Calculated properties

Crystal & Space group & System & expt. & Functional & Remark & Result \\
\hline
V$_{3}$GeN & Cmcm & C-for-N substitution (C$_\text{N}$), 1 in 6 & - & r2SCAN & - & DOS near E$_{F}$ (about ±0.4 eV) 0.713 states/eV per atom \\
(100)-oriented Cu2Sb-type MnAlGe surface & - & 9.7 Å film & - & PBE & - & surface formation energy 1.3 J m⁻² \\
(11$\bar{2}$0)-oriented ordered Ga$_{0.5}$Al$_{0.5}$BN$_{2}$ surface & P3m1 & 7.2 Å film & - & HSE06@PBE & - & electron affinity (EA) 2.6 eV \\
(010)-oriented ScVB$_{2}$ surface & P2$_{1}$/m & 4.6 Å film & - & PBEsol & - & workfunction 3.7 eV \\
Na$_{2}$CaOF$_{2}$ & P4/mmm & neutral Ca monovacancy (VCa), 24-atom cell, from the pure elements & - & PBE & - & E$_{f}$ 8.7 eV \\
(110)-oriented zinc blende GaSb surface & F$\bar{4}$3m & 8.8 Å film & electron affinity = 4.06 eV (single crystal, (110) face, photoelectric threshold minus gap) & PW91 & - & electron affinity (EA) 3.9 eV \\
(001)-oriented scheelite LaNbO$_{4}$ surface & - & 5.9 Å film & - & PBE & - & average nearest-neighbor distance 1.951 Å; z$_{max}$ − z$_{min}$ of the slab's atomic positions 4.682 Å; minimum nearest-neighbour distance 1.830 Å \\
(111)-oriented face-centered cubic Cu surface & - & 12.6 Å film & - & PBE+D3 & - & DOS near E$_{F}$ (about ±0.2 eV) 0.313 states/eV per atom \\
PbSnTe2 & Pmma & In substituting for Pb, 25% In & - & PBE & - & DOS near E$_{F}$ (about ±0.4 eV) 0.209 states/eV per atom \\
WSeTe & P6$_{3}$mc & two-dimensional crystal, 3 layers & - & r2SCAN & doubtful & electron affinity (EA) 3.3 eV \\
zinc-blende BeS & F-43m & (110) surface, 5.2 Å film & - & WC & - & valence band maximum below the vacuum level 6.3 eV \\
SnGe4STe4 & Cm & - & - & PBE & - & cell volume per atom 28 Å^3/atom \\